Calculated properties

Compound & System & Theory & Remark & Result \\
\hline
InGaZnO$_4$ (amorphous, low density, 4.75 g/cm³) & Ga atom (bonded to 4 O; 3.30 Å from the defect) at an O vacancy holding one H (charge +1; as H on metal; the missing O was bonded to 2 Ga and 1 Zn; nearest metals Zn at 2.0 Å, Ga at 2.5 Å, Ga at 3.3 Å, In at 3.6 Å and In at 3.7 Å) & LAK on r2SCAN geometries & such values missed their lab check; a learned potential made the glass; includes a lasting rearrangement of the glass & C_Q (e²qQ/h) of ⁷¹Ga 18.0 MHz \\
amorphous In-Ga-Zn oxide (In:Ga:Zn = 1:1:2) & Ga atom (bonded to 4 O at 1.81 to 1.91 Å), defect-free, quenched sample 1 & r2SCAN & such values missed their lab check; a learned potential made the glass & C_Q (e²qQ/h) of ⁷¹Ga -17.3 MHz; η (EFG) 0.64 \\
amorphous oxide of Ga and Zn in the atomic ratio 5:1 & Ga atom (bonded to 4 O at 1.82 to 1.91 Å), undefected host, quenched structure no. 2 & LAK on r2SCAN geometries & such values missed their lab check; a learned potential made the glass & C_Q (e²qQ/h) of ⁷¹Ga -18.3 MHz \\
amorphous-phase Ga$_2$O$_3$ & Ga atom (bonded to 4 O at 1.81 to 1.86 Å) (the higher in coupling of 2 such), undefected host, quenched structure no. 4 & LAK on r2SCAN geometries & such values missed their lab check; a learned potential made the glass & C_Q (e²qQ/h) of ⁷¹Ga 9.7 MHz \\
amorphous 1:3:6 indium-gallium-zinc oxide & Ga atom (bonded to 4 O; to 5 O without the defect; 3.23 Å from the defect) at interstitial H (charge +1; as a hydroxyl; nearest metals Zn at 2.4 Å, Zn at 2.5 Å, Zn at 2.6 Å, Zn at 2.8 Å and Zn at 2.9 Å) & HSE06 on r2SCAN geometries & such values missed their lab check; a learned potential made the glass; includes a lasting rearrangement of the glass & C_Q (e²qQ/h) of ⁷¹Ga 24.2 MHz \\
amorphous In-Ga-Zn oxide (In:Ga:Zn = 2:2:1) & Ga atom (bonded to 5 O; 3.17 Å from the defect) at interstitial H (charge -1; as a hydroxyl; nearest metals Zn at 2.4 Å, Ga at 2.5 Å, In at 2.5 Å, In at 3.0 Å and Ga at 3.2 Å) & LAK on r2SCAN geometries & such values missed their lab check; a learned potential made the glass; it may ionize in a larger cell; metals trap two of the electrons, and in HSE06 such forms are almost never as stable as charge +1 & C_Q (e²qQ/h) of ⁷¹Ga -16.1 MHz \\
amorphous oxide of In and Ga in the atomic ratio 2:1 & Ga atom (with a share of the trapped electrons; neighbours O at 1.88, 1.95 and 1.98 Å; nearest metal In at 2.60 Å; 2.37 Å from the defect) at interstitial H (charge -1; as a hydroxyl; nearest metals Ga at 2.4 Å, In at 2.7 Å, In at 2.8 Å, In at 2.8 Å and In at 3.2 Å) & LAK on r2SCAN geometries & such values missed their lab check; a learned potential made the glass; it may ionize in a larger cell; metals trap two of the electrons, and in HSE06 such forms are almost never as stable as charge +1 & C_Q (e²qQ/h) of ⁷¹Ga -21.0 MHz; η (EFG) 0.43 \\
amorphous 1:4:1 indium-gallium-zinc oxide & Ga atom (bonded to 4 O; 3.42 Å from the defect) at an O vacancy (charge 0; the missing O was bonded to 3 Ga; nearest metals Ga at 1.4 Å, Ga at 1.6 Å, Ga at 2.1 Å, Ga at 2.8 Å and Ga at 3.4 Å) & r2SCAN & such values missed their lab check; a learned potential made the glass & C_Q (e²qQ/h) of ⁷¹Ga -13.7 MHz; η (EFG) 0.44 \\
amorphous 1:2:1 indium-gallium-zinc oxide & Ga atom (bonded to 5 O; 4.00 Å from the defect) at an O vacancy holding one H (charge -1; as H on metal; the missing O was bonded to 3 Ga; nearest metals Ga at 1.4 Å, Zn at 2.0 Å, Ga at 2.3 Å, Zn at 3.0 Å and Ga at 3.2 Å) & HSE06 on r2SCAN geometries & such values missed their lab check; a learned potential made the glass; metals trap two of the electrons, and in HSE06 such forms are almost never as stable as charge +1 & C_Q (e²qQ/h) of ⁷¹Ga -27.6 MHz \\
amorphous 2:3:1 indium-gallium-zinc oxide & Ga atom (bonded to 4 O; 3.76 Å from the defect) at interstitial H (charge -1; as a hydroxyl; nearest metals Ga at 2.5 Å, In at 2.5 Å, Ga at 2.6 Å, Ga at 3.0 Å and Ga at 3.0 Å) & HSE06 on r2SCAN geometries & such values missed their lab check; a learned potential made the glass; it may ionize in a larger cell; metals trap two of the electrons, and in HSE06 such forms are almost never as stable as charge +1 & C_Q (e²qQ/h) of ⁷¹Ga 11.4 MHz \\
amorphous 1:3:2 indium-gallium-zinc oxide & Ga atom (bonded to 5 O at 1.85 to 2.11 Å), undefected host, quenched structure no. 3 & LAK on r2SCAN geometries & such values missed their lab check; a learned potential made the glass; the sign means little, as η is near 1 & C_Q (e²qQ/h) of ⁷¹Ga 14.7 MHz \\
amorphous oxide of In and Ga in the atomic ratio 1:5 & Ga atom (bonded to 4 O; 3.18 Å from the defect) at interstitial H (charge -1; as H on metal; nearest metals Ga at 1.5 Å, Ga at 2.5 Å, In at 2.5 Å, Ga at 3.0 Å and Ga at 3.2 Å) & HSE06 on r2SCAN geometries & such values missed their lab check; a learned potential made the glass; usually not the lowest form at this charge; includes a lasting rearrangement of the glass; the sign means little, as η is near 1 & C_Q (e²qQ/h) of ⁷¹Ga 13.6 MHz \\
amorphous oxide of In and Ga in the atomic ratio 3:1 & Ga atom (bonded to 4 O; 3.70 Å from the defect) at interstitial H (charge -1; as a hydroxyl; nearest metals In at 2.6 Å, In at 2.8 Å, In at 2.8 Å, In at 2.9 Å and Ga at 3.0 Å) & LAK on r2SCAN geometries & such values missed their lab check; a learned potential made the glass; the structure isn't a minimum in HSE06; it may ionize in a larger cell; metals trap two of the electrons, and in HSE06 such forms are almost never as stable as charge +1; includes a lasting rearrangement of the glass & C_Q (e²qQ/h) of ⁷¹Ga 14.0 MHz \\
amorphous oxide of In and Ga in the atomic ratio 1:1 & Ga atom (bonded to 4 O; 3.30 Å from the defect) at an O vacancy (charge 0; the missing O was bonded to 3 Ga; nearest metals Ga at 1.5 Å, Ga at 1.7 Å, Ga at 2.5 Å, In at 3.0 Å and Ga at 3.3 Å) & r2SCAN & such values missed their lab check; a learned potential made the glass & C_Q (e²qQ/h) of ⁷¹Ga 12.8 MHz; η (EFG) 0.39 \\
amorphous oxide of Ga and Zn in the atomic ratio 1:2 & Ga atom (with a share of the trapped electrons; neighbours O at 1.86, 1.89 and 1.97 Å; nearest metal Zn at 2.35 Å; 3.22 Å from the defect) at an O vacancy holding one H (charge -1; as H on metal; the missing O was bonded to 2 Ga and 1 Zn; nearest metals Zn at 1.6 Å, Ga at 1.8 Å, Zn at 3.0 Å, Ga at 3.2 Å and Zn at 3.3 Å) & LAK on r2SCAN geometries & such values missed their lab check; a learned potential made the glass; metals trap two of the electrons, and in HSE06 such forms are almost never as stable as charge +1 & C_Q (e²qQ/h) of ⁷¹Ga 25.9 MHz; η (EFG) 0.71 \\